Calculated properties

We ran DFT-PBEsol on TaWSi2C4 (P3m1) and found that its density of electronic states g(E) within roughly 0.2 eV on either side of the Fermi level is 0.306 states/eV per atom, its G_Hill is 79.74 GPa, its Hill Young's modulus E_H is 214.1 GPa, its elastic tensor component C11 is 379.2 GPa, its elastic tensor component C12 is 123.8 GPa and its elastic tensor component C13 is 142.4 GPa.
When ScPt₅Al₂ (I4/mmm) is calculated with DFT-PBEsol, the incompressibility is 214 GPa.